Compound  System  Functional  Distance from the N atom to its nearest neighbour, Se (charge +4) [Å]  Displacement of the N atom from the lattice site (charge +4) [Å]  Distance from the N atom to its nearest neighbour, Sb (charge +1) [Å]  Displacement of the N atom from the lattice site (charge +1) [Å]  Distance from the N atom to its nearest neighbour, Sb (charge -1) [Å]  Displacement of the N atom from the lattice site (charge -1) [Å]
antimonselite (Sb2Se3)  nitrogen replacing selenium (NSe), Wyckoff 4c, CN = 3 (Sb), d_avg = 2.87 Å  r2SCAN+rVV10  1.75  1.88  2.06  1.07  2.11  0.84